## HfZrO4 in Pc, C on O's site next to W on Hf's site, polar orthorhombic phase, Hf and Zr in alternate (001) planes, charge +1, spin 1/2, on the O site with 2 Hf and 1 Zr at a mean 2.11 Å, about C1 symmetry, nucleus: Zr with 6 O at 2.03 to 2.26 Å and 1 C at 2.36 Å, 2.36 Å from the atom with the most spin
HSE06 results
remark: hardly checked against measurements for such a metal; this charge is never the stable one; the isotropic part lacks core polarization
anisotropic component (A∥ − A_iso)/2 of the ⁹¹Zr hyperfine tensor: -0.53 MHz

## alpha-Al2O3, Zr–Hf complex (Zr(Al)–Hf(Al)), charge +1, spin 1/2, about C3 symmetry, nucleus: Al with 6 O at 1.83 to 2.01 Å, 3.49 Å from the atom with the most spin, mean of 3 alike
PBEsol on HSE06 geometries results
²⁷Al CQ: -3.81 MHz
spin-up minus spin-down electron count in the atom's Voronoi cell: 0.001 electrons

## hexagonal La2O3, vacancy–N complex (V(O)–N(O)), charge 0, spin 1/2, on the O site with 6 La at a mean 2.73 Å and the O site with 4 La at a mean 2.39 Å, about Cs symmetry, nucleus: La with 6 O at 2.36 to 2.85 Å and 1 N at 2.41 Å, 5.49 Å from the atom with the most spin
HSE06 results
remark: the isotropic part lacks core polarization
¹³⁹La isotropic hyperfine coupling constant: 13.4 MHz
¹³⁹La dipolar hyperfine term A_dip (A∥ = A_iso + 2A_dip): 0.15 MHz

## C on O's site near the interface of amorphous Al2O3 on amorphous InGaZn4O7, 6.6 Å into the amorphous InGaZn4O7 from interface 1
HISS results
remark: one site in one model; one charge is only metastable; the glass itself may hold the carrier; includes a wider rearrangement of the stack; the same calculation in HSE06 missed its lab check
(+2/+1) charge transition level above the VBM of amorphous InGaZn4O7: 4.26 eV

## a-InGaZnO4 surface at a coverage of 6.9 OH/nm², loss peak (mostly the rock of CH3 bonded to N) in the infrared difference spectrum (after less before, reacting groups only, field normal to the surface, 20 cm-1 line width) of the step O-H* + O-SiMe2(NMe2)* → (O)2SiMe2* + HNMe2 (earlier: SiMe2(NMe2)2 binds at O-H and loses NMe2 as HNMe2), 1.2 nm² surface cell
r2SCAN+rVV10 results
remark: such values missed their lab check in r2SCAN+rVV10; one small patch, and a learned potential made the glass; the product may have lower forms
band position (harmonic approximation): 1178 cm⁻¹

## gas-phase reaction BBr3 + CH3CH(CH3)OH → BBr2OCH(CH3)2 + HBr
CCSD(T)//ωB97X-D3(BJ) results
enthalpy of reaction at 298 K: -83.5 kJ/mol

## hydroxylated rutile SnO2(110) (4.7 terminal OH nm⁻², 4.7 bridging OH nm⁻²), reaction OH* + H2O2 → OOH* + H2O (surface group's replacement), 1.29 nm² supercell
r2SCAN+rVV10 results
remark: sensitive to the slab's thickness
Sn-O bond length of the newly formed bond in the product: 2.06 Å

## gas-phase reaction TiPh(OMe)3 → Ti(OMe)3 + Ph
a collision-limit estimate on PBE0-D3(BJ) results
remark: not checked against measurements
log10 of the upper limit to the high-pressure-limit rate constant (s⁻¹) at 200 °C: -10.5
log10 of the upper limit to the high-pressure-limit rate constant (s⁻¹) at 300 °C: -5.2
log10 of the upper limit to the high-pressure-limit rate constant (s⁻¹) at 400 °C: -1.5

## self-supporting (110) sphalerite-type ZnO film (F-43m) containing 10 cation layers, 2×2 slab supercell, top and bottom each binding 3 HF per 58 Å² cell, (hkl) in the 4.5 × 4.5 × 4.5 Å setting
LDA on r2SCAN+rVV10 geometries results
remark: not checked against measurements
γ_surf (mean of both faces, relative to the crystal and free HF at 0 K): -0.30 J/m2
E − E(bulk P63mc wurtzite + free HF) at 0 K: -42.3 meV per cation
energy of the crystal that it was cut from relative to the bulk wurtzite (P63mc) phase: 13.2 meV per cation
average adsorption energy E_ads per HF molecule, referenced to the clean slab (negative if favourable): -1.828 eV

## clean (100)-oriented MgO surface, C atom (in C2H6Al; bonded to 3 H and Al; one of 2 alike) of the adsorbed product of the step AlMe3 → AlMe2* + Me*, adsorbate coverage of 0.71 per nm²
HSE06 ΔSCF on r2SCAN+rVV10 geometries results
remark: its lab check passed, but had no case like this; the product may have lower forms
C 1s core ionization energy (relative to the vacuum level of the surface with no adsorbate, calibrated using one experimental peak): 287.59 eV

## Zr-doped InP (F-43m, 6.1×10²⁰ cm⁻³, 3.12% of In sites substituted), dopants: neutral and periodic, lattice: undoped r2SCAN+rVV10, site symmetry: -42m
r²SCAN results
remark: the same calculation in HSE06 missed its lab check; another form is close in energy, and other methods may prefer it; dopant states pin the Fermi level, so the carrier count is an estimate
relative SOC correction to m_opt for the undoped host with rigid bands at the same electron concentration n: 2 %

## Pt(111) (clean), band of the antisymmetric Mo-Cl stretch of Cl bonded to Mo (one mode per cell) at the reacting site after the step MoO2Cl2 → MoOCl2* + O*, 1.1 nm² surface cell
rev-vdW-DF2 results
remark: the product may have lower forms
mean bond distance of the stretching bonds: 2.280 Å

## surface reaction Al(iPr-amd)(C2H5)(a) → Al(C2H5)(a) + iPr-amd(a) on a slab of Al-terminated Ni2Al3(10-11), iPr-amd: N,N'-diisopropylacetamidinate
harmonic transition-state theory on rev-vdW-DF2 results
remark: this method missed its lab check on barriers
200 °C forward rate constant, log10(k/s⁻¹): 2.8
300 °C forward rate constant, log10(k/s⁻¹): 4.9
400 °C forward rate constant, log10(k/s⁻¹): 6.4
lg(k_rev/s⁻¹) at 300 °C, site-normalised, unit coverages: 2.1

## aqueous Y-O scission with HCl as the etching species (YF2(H2O)-OY(OH)2(H2O) cluster for Y2O3), pathway with the new ligand coordinating to the metal first, 3 additional explicit waters, preformed etchant complex at 1 mol/L
PBE0-D3(BJ)/SMD//B3LYP-D4 results
remark: this method missed its lab check; the metal has fewer neighbors than in many solids, so may react far more easily than its film; the metal may hold too few waters; ωB97M-V's barriers on metals are below measured ones; forms with a further bridge, which can be much lower, were left out
ΔG‡ at 25 °C (maximum rise in G from the reactants or any prior minimum): 33.0 kJ/mol
log10(k_Eyring/s⁻¹) per bond at 25 °C with 1 mol/L pre-associated etchant: 7.0

## cubic diamond (C), C–Al complex (C(i)–Al(C)), charge -2, Cs symmetry, local vibrational mode: the highest of 5 found about its light atoms, mainly a stretch of C-C
PBEsol at r2SCAN's lattice results
remark: the defect has a further local mode, which wasn't calculated
harmonic wavenumber ν̃: 1821 cm⁻¹

## AlN, Pd atom occupying an Al lattice site (Pd(Al)), overall spin moment 2 μB when the defect charge is -1, 1 μB when it is -2
HISS results
total mass-weighted distortion ΔQ (-1/-2): 1.30 amu^½ Å
largest atom displacement on changing charge state, -1/-2: 0.11 Å

## reactant complex of the gas-phase protolysis Ni(tmeda)Cl2 + H2O2 → Ni(tmeda)(OOH)Cl + HCl, triplet; tmeda: tetramethylethylenediamine
PW6B95-D3(BJ)//ωB97X-D3(BJ) results
remark: not checked against measurements
relative enthalpy at 298 K (vs. separated reactants): -69.9 kJ/mol

## gallium zinc oxide (amorphous, 1 Ga per 2 Zn), O atom (bonded to 1 Ga and 2 Zn at 1.82 to 1.97 Å), quenched, defect-free, sample ID 6
HSE06 on r2SCAN geometries results
remark: such values missed their lab check; a learned potential made the glass
C_Q(¹⁷O): 3.95 MHz

## Mo in Im-3m, cleavage through a sheet of interstitial H in the (100) plane, 5.03 H per nm² or 1 per 2 primitive cells of the plane, neutral cell, cut between atomic planes 1.58 Å apart
RPBE on rescaled r2SCAN geometries results
remark: not checked against measurements; may be of another magnetic state
change in rigid work of separation per H atom relative to the pure crystal: -1.47 eV
rigid-block cohesive strength estimated at the separation of maximum traction in r2SCAN: 32.0 GPa
peak traction change Δσ_max/σ_max,0 relative to the pure crystal (estimated at the r²SCAN peak opening): -13.9 %

## ordered Mg0.75Cd0.25Te in P-43m, Pt atom occupying a Mg lattice site (Pt(Mg)), ordered phase of the alloy
r2SCAN+rVV10 with HSE06 band edges results
remark: a charge may not be stable
highest thermodynamically stable charge state: 2 e
lowest value of q among the stable charge states: -2 e

## gaseous TaH3, name: tantalum trihydride
G0W0@ωB97X-D3(BJ)//ωB97X-D3(BJ) results
remark: not checked against measurements
ionisation energy of occupied level 1, counted from the highest, degenerate levels grouped: 7.7 eV
ionisation energy of occupied level 2, counted from the highest, degenerate levels grouped: 8.3 eV
ionisation energy of occupied level 3, counted from the highest, degenerate levels grouped: 11.0 eV
ionisation energy of occupied level 4, counted from the highest, degenerate levels grouped: 11.1 eV
ionisation energy of occupied level 5, counted from the highest, degenerate levels grouped: 12.6 eV

## anatase (TiO2), Fe atom occupying a Ti lattice site (Fe(Ti)), overall spin moment 4 μB when the defect charge is +2, 3 μB when it is +1
DD-r2SCAN + one-dimensional multiphonon theory with HSE06 coupling results
remark: the same atoms are lower as another defect; the spin is unsure; the carrier changes its orbital on the way; from an extrapolated curve; other routes probably dominate; such values missed their lab check badly, and real capture can be far faster
σn(T = 300 K) for direct multiphonon capture of an electron at a defect of charge +2: 8e-22 cm²

## SiF2I2* ⟶ SiF2I* + I* on the Si-terminated ZrSi2(021) surface (c < a < b)
harmonic transition-state theory on r2SCAN+rVV10//rev-vdW-DF2 results
remark: the same calculation in rev-vdW-DF2 missed its lab check on barriers; the saddle has no imaginary mode on a rigid slab; the saddle is mainly another motion than the bond's breaking
200 °C forward rate constant, log10(k/s⁻¹): 11.6
300 °C forward rate constant, log10(k/s⁻¹): 11.7
400 °C forward rate constant, log10(k/s⁻¹): 11.8
lg(k_rev/s⁻¹) at 300 °C, site-normalised, unit coverages: -5.1
log₁₀ of the surface reaction probability per collision from the gas phase at 300 °C: -0.7

## bulk crystalline MnCl2 in R-3m, etch reaction MnCl2(s) + HI(g) → MnClI(g) + HCl(g)
r2SCAN+rVV10 results
net reaction energy per atom removed: 2.18 eV